Calculated properties

[transition-state theory with Eckart tunneling on PBE0-D3(BJ)//ωB97X-D3(BJ)] the gas-phase protolysis ZrCl3F + HF → ZrCl2F2 + HCl (remark: the same calculation in ωB97M-V missed its lab check on rates): log10 k_HPL at 100 °C (k in cm³/molecule/s) = -12.8, log10 k_HPL at 200 °C (k in cm³/molecule/s) = -12.8, log10 k_HPL at 300 °C (k in cm³/molecule/s) = -12.8, log10 k_HPL at 400 °C (k in cm³/molecule/s) = -12.8